Computed values

transition-state theory on r2SCAN+rVV10 gives a single Ru adatom on Cu(111) with Ge in a quarter of its top layer (remark: not checked against measurements; functionals disagree on its spin; the added element's arrangement is assumed; the prefactor is assumed, and may be tenfold off) a k_ex per path, adatom ↔ surface atom (T = 25 °C) of 1.6e+06 s⁻¹, a k_ex per path, adatom ↔ surface atom (T = 100 °C) of 2.9e+07 s⁻¹, a k_ex per path, adatom ↔ surface atom (T = 250 °C) of 7.8e+08 s⁻¹ and a k_ex per path, adatom ↔ surface atom (T = 400 °C) of 4.8e+09 s⁻¹.
transition-state theory on RPBE with PBEsol's prefactor gives a single W adatom on the Mo(100) surface (remark: the same calculation in r2SCAN+rVV10 missed its lab check on barriers; the prefactor is assumed, and may be tenfold off) a k_ex per path, adatom ↔ surface atom (T = 25 °C) of 2.6e-14 s⁻¹, a k_ex per path, adatom ↔ surface atom (T = 100 °C) of 4.4e-09 s⁻¹, a k_ex per path, adatom ↔ surface atom (T = 250 °C) of 0.0040 s⁻¹ and a k_ex per path, adatom ↔ surface atom (T = 400 °C) of 8.1 s⁻¹.
transition-state theory on PBEsol with r2SCAN+rVV10's prefactor gives a single Cu adatom on two layers of pseudomorphic Ag on W(110) (remark: not checked against measurements; the added element's arrangement is assumed; the prefactor is assumed, and may be tenfold off) a k_ex per path, adatom ↔ surface atom (T = 25 °C) of 0.011 s⁻¹, a k_ex per path, adatom ↔ surface atom (T = 100 °C) of 8.6 s⁻¹, a k_ex per path, adatom ↔ surface atom (T = 250 °C) of 17000 s⁻¹ and a k_ex per path, adatom ↔ surface atom (T = 400 °C) of 1.2e+06 s⁻¹.
transition-state theory on RPBE with r2SCAN+rVV10's prefactor gives a single Cu adatom on Ta(110) with Zn in a quarter of its top layer (remark: not checked against measurements; the added element's arrangement is assumed; the prefactor is assumed, and may be tenfold off) a k_ex per path, adatom ↔ surface atom (T = 25 °C) of 1.3 s⁻¹, a k_ex per path, adatom ↔ surface atom (T = 100 °C) of 400 s⁻¹, a k_ex per path, adatom ↔ surface atom (T = 250 °C) of 270000 s⁻¹ and a k_ex per path, adatom ↔ surface atom (T = 400 °C) of 1e+07 s⁻¹.
transition-state theory on RPBE predicts that a single Mo adatom on Co(0001) with Pt in a quarter of its top layer (remark: not checked against measurements; functionals disagree on its spin; the added element's arrangement is assumed; the prefactor is assumed, and may be tenfold off) has a k_ex per path, adatom ↔ surface atom (T = 25 °C) of 1.3e-08 s⁻¹, a k_ex per path, adatom ↔ surface atom (T = 100 °C) of 0.00019 s⁻¹, a k_ex per path, adatom ↔ surface atom (T = 250 °C) of 11 s⁻¹ and a k_ex per path, adatom ↔ surface atom (T = 400 °C) of 5000 s⁻¹.
transition-state theory on RPBE with PBEsol's prefactor predicts that a single Rh adatom on Ir(110) (remark: the same calculation in r2SCAN+rVV10 missed its lab check on barriers; the prefactor is assumed, and may be tenfold off) has a k_ex per path, adatom ↔ surface atom (T = 25 °C) of 2.6e-08 s⁻¹, a k_ex per path, adatom ↔ surface atom (T = 100 °C) of 0.00024 s⁻¹, a k_ex per path, adatom ↔ surface atom (T = 250 °C) of 7.6 s⁻¹ and a k_ex per path, adatom ↔ surface atom (T = 400 °C) of 2400 s⁻¹.
transition-state theory on r2SCAN+rVV10 with PBEsol's prefactor predicts that one Ru adatom on Ru(0001) with substitutional Si at x = 0.25 in the first atomic layer (remark: not checked against measurements; the slab's magnetism may be an artefact; the added element's arrangement is assumed; the prefactor is assumed, and may be tenfold off) has a k_ex per path, adatom ↔ surface atom (T = 25 °C) of 2.4e-06 s⁻¹, a k_ex per path, adatom ↔ surface atom (T = 100 °C) of 0.011 s⁻¹, a k_ex per path, adatom ↔ surface atom (T = 250 °C) of 160 s⁻¹ and a k_ex per path, adatom ↔ surface atom (T = 400 °C) of 33000 s⁻¹.
transition-state theory on r2SCAN+rVV10 gives a single Cu adatom on the Al(100) surface (remark: this method missed its lab check on barriers; the prefactor is assumed, and may be tenfold off) a k_ex per path, adatom ↔ surface atom (T = 25 °C) of 6.2e+06 s⁻¹, a k_ex per path, adatom ↔ surface atom (T = 100 °C) of 9.4e+07 s⁻¹, a k_ex per path, adatom ↔ surface atom (T = 250 °C) of 2.1e+09 s⁻¹ and a k_ex per path, adatom ↔ surface atom (T = 400 °C) of 1.2e+10 s⁻¹.
transition-state theory on RPBE with PBEsol's prefactor predicts that a lone Mo atom adsorbed on Ti(0001) with both in-plane lattice constants expanded by 1.5% (remark: not checked against measurements; functionals disagree on its spin; the prefactor is assumed, and may be tenfold off) has a k_ex per path, adatom ↔ surface atom (T = 25 °C) of 0.50 s⁻¹, a k_ex per path, adatom ↔ surface atom (T = 100 °C) of 170 s⁻¹, a k_ex per path, adatom ↔ surface atom (T = 250 °C) of 130000 s⁻¹ and a k_ex per path, adatom ↔ surface atom (T = 400 °C) of 5.1e+06 s⁻¹.
transition-state theory on PBEsol with r2SCAN+rVV10's prefactor predicts that a single Mo adatom on the Ag(100) surface (remark: the same calculation in r2SCAN+rVV10 missed its lab check on barriers; the prefactor is assumed, and may be tenfold off) has a k_ex per path, adatom ↔ surface atom (T = 25 °C) of 190 s⁻¹, a k_ex per path, adatom ↔ surface atom (T = 100 °C) of 21000 s⁻¹, a k_ex per path, adatom ↔ surface atom (T = 250 °C) of 4.4e+06 s⁻¹ and a k_ex per path, adatom ↔ surface atom (T = 400 °C) of 8.5e+07 s⁻¹.
transition-state theory on r2SCAN+rVV10 predicts that a single Co adatom on the Rh(100) surface (remark: this method missed its lab check on barriers; the program warned about an electronic state; the prefactor is assumed, and may be tenfold off) has a k_ex per path, adatom ↔ surface atom (T = 25 °C) of 5.6e-10 s⁻¹, a k_ex per path, adatom ↔ surface atom (T = 100 °C) of 1.4e-05 s⁻¹, a k_ex per path, adatom ↔ surface atom (T = 250 °C) of 1.4 s⁻¹ and a k_ex per path, adatom ↔ surface atom (T = 400 °C) of 810 s⁻¹.